Na₂YAgI₂Br₄ (space group P1) / HSE06 hybrid DFT / volume 34.4 Å³ per atom